Formula; Symmetry; Functional; Remark; ΔH_mix relative to HgMg3Se4 (P-43m) and HgMg3Te4 (P-43m) [meV/atom]
HgMg3Te2Se2; Cmm2; WC; doubtful: it includes the strain energy of another functional's geometry; 13.22